[r2SCAN] cubic Cr₃RhN(110) slab (space group Pm3̄m, #221), CrRhN termination above 2 Cr: work function = 4.28 eV
[r2SCAN] tetragonal Hf₅Te₄ (space group I4/m, #87), Si at infinite dilution (remark: it replaces Te): heat of solution at saturation = 1.48 eV, change of volume = -3.5 Å³ per solute atom